Simulation summary

Q: What does r2SCAN+rVV10 give for La<sub>4</sub>C<sub>2</sub>Se (space group R-3m, #166)?
A: The La–C nearest-neighbor distance is 2.60 Å and the La–Se nearest-neighbor distance is 3.04 Å.

Task: estimate the r2SCAN+rVV10 result for C<sub>18</sub>H<sub>16</sub>O<sub>5</sub> (space group Cc, #9).
Answer: C–H nearest-neighbor distance 1.08 Å, C–O nearest-neighbor distance 1.21 Å and nearest-neighbour spacing d(C–C) 1.35 Å

Q: What does r²SCAN give for ScHfAu<sub>2</sub>Ga<sub>2</sub> intermetallic (space group P-6m2, #187)?
A: The Au–Ga nearest-neighbor distance is 2.55 Å, the Hf–Ga nearest-neighbor distance is 2.88 Å and the Sc–Au nearest-neighbor distance is 2.94 Å.

Q: What does r²SCAN give for LiPb2PdO6 (space group P21/c)?
A: The Pd–O nearest-neighbor distance is 1.98 Å, the Li–O nearest-neighbor distance is 2.06 Å and the Pb–O nearest-neighbor distance is 2.23 Å.

Q: What does r²SCAN give for La<sub>6</sub>RhPt<sub>5</sub> intermetallic (space group C2/m, #12)?
A: The La–Rh nearest-neighbor distance is 2.93 Å and the La–Pt nearest-neighbor distance is 2.99 Å.

Q: What does r²SCAN give for Sc<sub>2</sub>CoPd intermetallic (space group Fm-3m, #225)?
A: The Sc–Co nearest-neighbor distance is 2.80 Å and the Sc–Pd nearest-neighbor distance is 2.80 Å.

Task: estimate the r2SCAN+U result for lithium silver uranium bromide (LiAgUBr<sub>6</sub>) (space group Pnn2, #34).
Answer: Li–Br nearest-neighbor distance 2.75 Å, U–Br nearest-neighbor distance 2.79 Å and Ag–Br nearest-neighbor distance 2.84 Å

Task: estimate the r2SCAN+rVV10 result for Ag<sub>3</sub>SbCl<sub>8</sub> (space group C222, #21).
Answer: Sb–Cl nearest-neighbor distance 2.37 Å and Ag–Cl nearest-neighbor distance 2.45 Å

Q: What does r²SCAN give for Ag<sub>4</sub>Sn intermetallic (space group I4/m, #87)?
A: The nearest-neighbour spacing d(Ag–Ag) is 2.91 Å and the Ag–Sn nearest-neighbor distance is 2.92 Å.

Task: estimate the r²SCAN result for ScMgPd<sub>2</sub>Al<sub>4</sub> intermetallic (space group Amm2, #38).
Answer: Pd–Al nearest-neighbor distance 2.52 Å, Mg–Pd nearest-neighbor distance 2.68 Å and Sc–Pd nearest-neighbor distance 2.69 Å

Task: estimate the r²SCAN result for NbFe<sub>3</sub> intermetallic (space group R-3m, #166).
Answer: nearest-neighbour spacing d(Fe–Fe) 2.40 Å and Nb–Fe nearest-neighbor distance 2.76 Å

Task: estimate the r²SCAN result for scandium copper silicide (Sc<sub>3</sub>Cu<sub>2</sub>Si<sub>4</sub>) (space group C2/m, #12).
Answer: Cu–Si nearest-neighbor distance 2.31 Å and Sc–Si nearest-neighbor distance 2.72 Å

Q: What does r²SCAN give for Li<sub>4</sub>P<sub>2</sub>O<sub>7</sub> (space group P-1, #2)?
A: The P–O nearest-neighbor distance is 1.51 Å and the Li–O nearest-neighbor distance is 1.87 Å.

Task: estimate the r2SCAN+U result for lithium bismuth manganese fluoride (LiBiMnF<sub>6</sub>) (space group P-31c, #163).
Answer: Li–F nearest-neighbor distance 2.03 Å, Mn–F nearest-neighbor distance 2.11 Å and Bi–F nearest-neighbor distance 2.29 Å

Task: estimate the r2SCAN+rVV10 result for radium zinc sulfide (RaZnS<sub>2</sub>) (space group Cmcm, #63).
Answer: Zn–S nearest-neighbor distance 2.34 Å and Ra–S nearest-neighbor distance 3.24 Å

Task: estimate the r²SCAN result for Cu<sub>2</sub>Zn<sub>8</sub>Al intermetallic (space group C2/m, #12).
Answer: Cu–Zn nearest-neighbor distance 2.59 Å, nearest-neighbour spacing d(Zn–Zn) 2.60 Å and Zn–Al nearest-neighbor distance 2.62 Å